| Crystal | Space group | Method | Bulk modulus [GPa] |
|---|---|---|---|
| CuAl3P2Se2 | P-4m2, tetragonal | HSE06 | 78 |